The reaction CCTBA → C12H9Co2O6* + H* (by C-H scission; CCTBA = dicobalt hexacarbonyl tert-butylacetylene) at a full inhibitor layer of aniline (bound by aniline → C6H6N* + ½ H2; 1.9 per nm²), less one molecule per cell, on bare Ru(0001) surface (simulation cell cross-section 1.57 nm²) was studied in r2SCAN+rVV10, where its net Bader charge of the reacting C atom at the TS equals -0.47 e and its net Bader charge of the reacting H atom at the TS equals -0.05 e.